Simulation summary

Compound & Space group & Case & Functional & Result \\
\hline
ordered Sc$_{0.8}$Al$_{0.2}$N & No. 71 & biaxial ε$_∥$ = +2.4%, (010) plane & PBEsol & longest distance from N to its first shell of neighbours 2.298 Å; strain normal to the (010) plane -1.326 % \\
HfZr2TiN4 & Pmm2 & - & r2SCAN & longest distance from N to its first shell of neighbours 2.305 Å \\
MnSnN$_2$ & No. 12 & biaxial ε$_∥$ = +2.4%, (010) plane & PBE & longest distance from N to its first shell of neighbours 2.368 Å; strain normal to the (010) plane -1.317 % \\
Hf3Nb4C3N4 & Cm & -1% uniaxial strain along [010] & r2SCAN & longest distance from N to its first shell of neighbours 2.347 Å; mean transverse strain 0.232 % \\
Ga2B3N3P2 & Cm & at 5 GPa & PBE & longest distance from N to its first shell of neighbours 1.821 Å; change in volume -2.667 % \\
GeSi2N4 & P21/m & -1.6% biaxial strain in the (001) plane & PBE & longest distance from N to its first shell of neighbours 1.854 Å; strain normal to the (001) plane 1.147 % \\
ordered Ge$_{1.5}$Si$_{1.5}$N$_4$ & No. 5 & ε_[001] = -4.5%, uniaxial & PBEsol & longest distance from N to its first shell of neighbours 1.871 Å; mean transverse strain 1.589 % \\
AlB$_3$N$_4$ & No. 25 & 0.5 GPa & rev-vdW-DF2 & longest distance from N to its first shell of neighbours 1.585 Å; change in volume -1.503 % \\
Al$_3$B$_5$N$_8$ & No. 25 & 4.5 GPa & rev-vdW-DF2 & longest distance from N to its first shell of neighbours 1.709 Å; change in volume -8.837 % \\
ordered Si$_{2.5}$Ge$_{0.5}$N$_4$ & No. 6 & ε_[100] = +0.75%, uniaxial & PBEsol & longest distance from N to its first shell of neighbours 1.837 Å; mean transverse strain -0.208 % \\
Sn$_2$Ge$_3$SiN$_8$ & No. 8 & ε_[001] = +1.2%, uniaxial & PBEsol & longest distance from N to its first shell of neighbours 2.145 Å; mean transverse strain -0.267 % \\
ordered In$_{0.25}$Ga$_{0.75}$N & No. 38 & biaxial ε$_∥$ = -1.5%, (010) plane & PBE & longest distance from N to its first shell of neighbours 2.129 Å; strain normal to the (010) plane 0.946 % \\
ordered Hf$_{0.75}$Zr$_{0.25}$N & No. 65 & biaxial ε$_∥$ = +1%, (001) plane & PBE & longest distance from N to its first shell of neighbours 2.333 Å; strain normal to the (001) plane -0.684 % \\
Y$_3$Sc$_4$GaN$_8$ & No. 47 & ε_[100] = -2%, uniaxial & PBEsol & longest distance from N to its first shell of neighbours 2.383 Å; mean transverse strain 0.445 % \\
In$_3$Ga$_2$AlN$_6$ & No. 8 & ε_[001] = +0.5%, uniaxial & PBE & longest distance from N to its first shell of neighbours 2.244 Å \\
ZrTiNbN$_3$ & No. 44 & biaxial ε$_∥$ = -0.8%, (001) plane & PBE & longest distance from N to its first shell of neighbours 2.288 Å; strain normal to the (001) plane 0.642 % \\